formula, case, theory, remark, result
Si-N bond-breaking reaction in wet etching of silicon nitride by aqueous H₃PO₄ plus H₃O⁺ (cluster model Si(NH₂)₂(OH)-N(SiH₃)₂), "microsolvated by 3 additional H2O, c(preassociated etchant) = 1 mol/L, associative path", ωB97M-V/SMD//B3LYP-D4, this method missed its lab check, "G(reactant complex) − G(separated reactants) at 25 °C -10.9 kJ mol⁻¹; ΔG(INT1, adduct) at 25 °C relative to separated reactants -30.1 kJ mol⁻¹; G(TS2) − G(separated reactants) for H transfer at 25 °C -25.7 kJ mol⁻¹; G_rel of intermediate 2 (adduct, 25 °C, reference: reactants at infinite separation) -68.8 kJ mol⁻¹; Gibbs free energy of TS3 (Si–O bond formation with H transfer) relative to the separated reactants at 25 °C -39.5 kJ mol⁻¹; Gibbs free energy of the third intermediate (adduct) relative to the separated reactants at 25 °C -58.5 kJ mol⁻¹"
HF attack on a Si(OH)F₂-OSiH₃ cluster representing SiO₂ with Si–O bond rupture in aqueous medium, "cluster-continuum, 1 added explicit waters, etchant at 1 M, addition–elimination via an adduct", ωB97M-V/SMD//B3LYP-D4, this method missed its lab check, "G(reactant complex) − G(separated reactants) at 25 °C 21.5 kJ mol⁻¹; ΔG at 25 °C from the separated reactants to the first transition state (Si–F bond formation with hydrogen transfer) 39.8 kJ mol⁻¹; ΔG(INT1, adduct) at 25 °C relative to separated reactants 38.9 kJ mol⁻¹; G(TS2) − G(separated reactants) for H transfer at 25 °C 42.1 kJ mol⁻¹; G_rel of intermediate 2 (adduct, 25 °C, reference: reactants at infinite separation) 11.2 kJ mol⁻¹; Gibbs free energy change at 25 °C from the separated reactants to the third transition state (2 H transfers) 50.4 kJ mol⁻¹"
aqueous cleavage of the Si-H bond of Si(OSiH3)(SiH3)2-H (a cluster model of silicon's native oxide) by acid hydrolysis with H3O⁺, "explicit solvation by 3 extra waters, 1 molar etchant, direct channel, not via an adduct", LC-ωPBE-D3(BJ)/SMD//B3LYP-D4, "this method missed its lab check; probably too high, as the hydronium must stay beside the bond", G(reactant complex) − G(separated reactants) at 25 °C 43.0 kJ mol⁻¹; ΔG(separated reactants → product complex) at 25 °C -22.6 kJ mol⁻¹
aqueous reaction of H₃PO₄ with HfF₃-NHHf(OH)₃ (a model cluster for the oxidised surface of hafnium nitride) that breaks the Hf–N bond, "3 extra explicit H2O, [etchant] = 1 M, incoming ligand coordinates to the metal first", r²SCAN-D4/SMD//B3LYP-D4, "this method missed its lab check; includes the metal's uptake of water; the metal may hold too few waters; forms with a further bridge, which can be much lower, were left out", "G(reactant complex) − G(separated reactants) at 25 °C -180.9 kJ mol⁻¹; relative Gibbs energy of TS1 (Hf-O formation, 25 °C, separated reactants taken as zero) -164.8 kJ mol⁻¹; relative Gibbs energy ΔG of the intermediate (bond uncleaved, incoming non-water group bound to the metal, 25 °C, separated reactants as zero) -230.5 kJ mol⁻¹; ΔG_TS2 relative to the free reactants (Hf-N breaking, T = 25 °C) -169.7 kJ mol⁻¹; ΔG(separated reactants → product complex) at 25 °C -279.7 kJ mol⁻¹"
oxidation of the Ge–H bond in the SiGe cluster model GeH(SiH₃)₂–H by ClO⁻ in water, "3 additional explicit water molecules, 1 M etchant, single-step oxidation", ωB97M-V/SMD//B3LYP-D4, this method missed its lab check, "G(reactant complex) − G(separated reactants) at 25 °C 31.1 kJ mol⁻¹; Gibbs energy of the transition state relative to the separated reactants (Ge-O forms, H-O forms, Ge-H breaks and O-Cl breaks, 25 °C) 129.5 kJ/mol; ΔG(separated reactants → product complex) at 25 °C -307.2 kJ mol⁻¹"
reaction of the SiGe model cluster SiH(GeH₃)₂-GeH₃ with HF₂⁻ and NH₄⁺ in water that breaks the Si–Ge bond, "microsolvated by 3 additional H2O, c(preassociated etchant) = 1 mol/L, associative path", PBE0-D3(BJ)/SMD//B3LYP-D4, this method missed its lab check, "G(reactant complex) − G(separated reactants) at 25 °C 24.1 kJ mol⁻¹; G(TS1) − ΣG(isolated reactants) at 25 °C (Si–F bond formation and 2 H transfers) 76.1 kJ mol⁻¹; ΔG(INT1, adduct) at 25 °C relative to separated reactants 67.9 kJ mol⁻¹; ΔG of the second intermediate vs. separated reactants (bond broken, new group bound to the center, 25 °C) 100.7 kJ mol⁻¹; Gibbs free energy of TS3 (H transfer) relative to the separated reactants at 25 °C 104.3 kJ mol⁻¹; ΔG(separated reactants → product complex) at 25 °C -8.4 kJ mol⁻¹"
Si-N bond-breaking reaction in wet etching of silicon nitride by aqueous H₃PO₄ plus H₃O⁺ (cluster model SiH(OH)₂-NHSiH₃), "microsolvated by 3 additional H2O, c(preassociated etchant) = 1 mol/L, associative path", ωB97M-V/SMD//B3LYP-D4, this method missed its lab check, "G(reactant complex) − G(separated reactants) at 25 °C 19.7 kJ mol⁻¹; ΔG at 25 °C from the separated reactants to the first transition state (Si–O bond formation with hydrogen transfer) 20.6 kJ mol⁻¹; relative Gibbs energy of the intermediate adduct (25 °C, separated reactants taken as zero) 2.8 kJ mol⁻¹; ΔG_TS2 relative to the free reactants (Si-N breaking, T = 25 °C) 12.3 kJ mol⁻¹; ΔG(separated reactants → product complex) at 25 °C -48.7 kJ mol⁻¹"
aqueous-phase Ge–Ge cleavage reaction of GeH₂(GeH₃)-GeH₃ (a cluster model for Ge) with HF, "1 explicit waters beyond the reactants, c(etchant) = 1 mol/L, direct, no adduct", PBE0-D3(BJ)/SMD//B3LYP-D4, this method missed its lab check, "G(reactant complex) − G(separated reactants) at 25 °C 22.4 kJ mol⁻¹; Gibbs energy of the transition state relative to the separated reactants (Ge-F forming, Ge-Ge breaking and H transfer, 25 °C) 199.4 kJ mol⁻¹; ΔG(separated reactants → product complex) at 25 °C 40.1 kJ mol⁻¹"
the aqueous oxidation of the Si-Si bond of SiH(SiH3)(OH)-SiH3 (a cluster model of silicon) by H2O2 with HF, "3 further explicit waters, etchant at 1 mol/L, its parts already together, one-step oxidation", r²SCAN-D4/SMD//B3LYP-D4, this method missed its lab check, "G(reactant complex) − G(separated reactants) at 25 °C 11.9 kJ mol⁻¹; ΔGTS relative to separated reactants, 2 Si-O bond formations, Si-Si scission, O-O scission and transfer of 3 H, 25 °C 59.9 kJ mol⁻¹; ΔG(separated reactants → product complex) at 25 °C -505.7 kJ mol⁻¹"
aqueous cleavage of the Ti-N bond of Ti(OOH)(OH)2-NHTi(OH)3 (a cluster model of titanium nitride in peroxide) by H3PO4, "3 extra explicit H2O, [etchant] = 1 M, incoming ligand coordinates to the metal first", ωB97M-V/SMD//B3LYP-D4, "this method missed its lab check; includes the metal's uptake of water; the metal may hold too few waters; forms with a further bridge, which can be much lower, were left out", "G(reactant complex) − G(separated reactants) at 25 °C -45.3 kJ mol⁻¹; relative Gibbs energy of TS1 (Ti-O formation, 25 °C, separated reactants taken as zero) -15.5 kJ mol⁻¹; relative Gibbs energy ΔG of the intermediate (bond uncleaved, incoming non-water group bound to the metal, 25 °C, separated reactants as zero) -49.8 kJ mol⁻¹; ΔG(separated reactants → TS2) for Ti–N bond cleavage with transfer of hydrogen at 25 °C -18.6 kJ mol⁻¹; ΔG(separated reactants → product complex) at 25 °C -133.3 kJ mol⁻¹"
the aqueous cleavage of the Si-Si bond of Si(NH2)3-SiH3 (a cluster model of silicon-rich nitride) by F⁻, "3 further explicit waters, etchant at 1 mol/L, associative path", PBE0-D3(BJ)/SMD//B3LYP-D4, this method missed its lab check, "G(reactant complex) − G(separated reactants) at 25 °C 28.1 kJ mol⁻¹; relative Gibbs energy of TS1 (Si-F formation, 25 °C, separated reactants taken as zero) 61.3 kJ mol⁻¹; ΔG(INT1, adduct) at 25 °C relative to separated reactants 45.6 kJ mol⁻¹; Gibbs energy change from the separated reactants to transition state 2 (Si–Si bond scission) at 25 °C 57.5 kJ mol⁻¹; ΔG of the second intermediate vs. separated reactants (bond broken, new group bound to the center, 25 °C) 32.8 kJ mol⁻¹; Gibbs free energy of TS3 (H transfer) relative to the separated reactants at 25 °C 54.6 kJ mol⁻¹"
aqueous cleavage of the Si-O bond of Si(OH)3-OB(OH)3⁻ (a cluster model of borosilicate glass) by water (helped by NH3), "3 additional explicit water molecules, 1 M etchant, associative mechanism", PBE0-D3(BJ)/SMD//B3LYP-D4, this method missed its lab check, "G(reactant complex) − G(separated reactants) at 25 °C 20.5 kJ mol⁻¹; ΔG at 25 °C from the separated reactants to the first transition state (Si–O bond formation with hydrogen transfer) 64.3 kJ mol⁻¹; ΔG(INT1, adduct) at 25 °C relative to separated reactants 61.5 kJ mol⁻¹; G_rel of intermediate 2 (adduct, 25 °C, reference: reactants at infinite separation) 46.8 kJ mol⁻¹; TS3 free energy vs. free reactants (Si-O bond rupture, 25 °C) 54.7 kJ mol⁻¹; ΔG(separated reactants → product complex) at 25 °C 10.9 kJ mol⁻¹"
the aqueous cleavage of the Si-O bond of Si(OSiH3)2(OCH3)-OSiH3 (a cluster model of SiO2) by H3PO4, "3 further explicit waters, etchant at 1 mol/L, associative path", LC-ωPBE-D3(BJ)/SMD//B3LYP-D4, this method missed its lab check, "G(reactant complex) − G(separated reactants) at 25 °C 22.1 kJ mol⁻¹; relative Gibbs energy of TS1 (Si-O formation, 25 °C, separated reactants taken as zero) 58.9 kJ mol⁻¹; ΔG(INT1, adduct) at 25 °C relative to separated reactants 50.3 kJ mol⁻¹; G(TS2) − G(separated reactants) for H transfer at 25 °C 67.3 kJ mol⁻¹; G_rel of intermediate 2 (adduct, 25 °C, reference: reactants at infinite separation) 65.5 kJ mol⁻¹; Gibbs free energy of the third intermediate (adduct) relative to the separated reactants at 25 °C 69.8 kJ mol⁻¹"
the aqueous cleavage of the Si-N bond of Si(NH2)2(OH)-N(SiH3)2 (a cluster model of silicon nitride) by HO2⁻ (keeping its O-O bond), "3 further explicit waters, etchant at 1 mol/L, associative path", ωB97M-V/SMD//B3LYP-D4, this method missed its lab check, "G(reactant complex) − G(separated reactants) at 25 °C 1.2 kJ mol⁻¹; relative Gibbs energy of TS1 (Si-O formation, 25 °C, separated reactants taken as zero) 49.5 kJ mol⁻¹; ΔG(INT1, adduct) at 25 °C relative to separated reactants 6.1 kJ mol⁻¹; G_rel of intermediate 2 (adduct, 25 °C, reference: reactants at infinite separation) 54.7 kJ mol⁻¹; TS3 free energy vs. free reactants (Si-N bond rupture, 25 °C) 56.0 kJ mol⁻¹; ΔG(separated reactants → product complex) at 25 °C -26.0 kJ mol⁻¹"
the aqueous cleavage of the Si-Si bond of SiH(SiH3)(OH)-SiH3 (a cluster model of silicon) by HF2⁻ with NH4⁺, "3 further explicit waters, etchant at 1 mol/L, its parts already together, associative path", LC-ωPBE-D3(BJ)/SMD//B3LYP-D4, this method missed its lab check, "G(reactant complex) − G(separated reactants) at 25 °C 21.1 kJ mol⁻¹; G(TS1) − ΣG(isolated reactants) at 25 °C (Si–F bond formation and 2 H transfers) 61.1 kJ mol⁻¹; relative Gibbs energy of the intermediate adduct (25 °C, separated reactants taken as zero) 37.2 kJ mol⁻¹; G_rel of TS2 (Si–Si scission + 3 H transfers, 25 °C, zero at isolated reactants) 97.2 kJ mol⁻¹; ΔG(separated reactants → product complex) at 25 °C -84.5 kJ mol⁻¹"
Si-Si bond cleavage in SiH(OH)₂-SiH₃ (a cluster model of silicon) by NH₂O⁻ in aqueous solution, "3 additional explicit water molecules, 1 M etchant, associative mechanism", LC-ωPBE-D3(BJ)/SMD//B3LYP-D4, this method missed its lab check, "G(reactant complex) − G(separated reactants) at 25 °C -24.1 kJ mol⁻¹; relative Gibbs energy of TS1 (Si-O formation, 25 °C, separated reactants taken as zero) 9.2 kJ mol⁻¹; ΔG(INT1, adduct) at 25 °C relative to separated reactants -1.0 kJ mol⁻¹; Gibbs energy change from the separated reactants to transition state 2 (Si–Si bond scission) at 25 °C 23.2 kJ mol⁻¹; ΔG of the second intermediate vs. separated reactants (bond broken, new group bound to the center, 25 °C) 3.8 kJ mol⁻¹; Gibbs free energy of TS3 (H transfer) relative to the separated reactants at 25 °C 2.6 kJ mol⁻¹"